compound & case & functional & remark & result \\
\hline
a 6-atom Zn cluster on monolayer 1T-SnS2 & lowest heaped or upright form & r2SCAN+rVV10 & - & shortest intracluster Zn–Zn distance 2.36 Å; nearest-neighbor distance to a surface S atom 2.36 Å; net atomic charge summed over the cluster, Bader method 2.18 e; total Hirshfeld spin moment of the cluster 0.0 μB; cluster/support interaction energy with the isolated cluster kept at its adsorbed geometry (positive for attraction) 4.50 eV \\
Zn2 on S-deficient monolayer MoS$_{2}$ (freestanding, one S vacancy per 16 top S sites) & most stable isomer lying flat on the surface & r2SCAN+rVV10 & the flat form isn't level & shortest intracluster Zn–Zn distance 2.39 Å; nearest-neighbor distance to a surface Mo atom 2.61 Å; net atomic charge summed over the cluster, Bader method 0.56 e; total Hirshfeld spin moment of the cluster 0.2 μB; cluster/support interaction energy with the isolated cluster kept at its adsorbed geometry (positive for attraction) 2.32 eV \\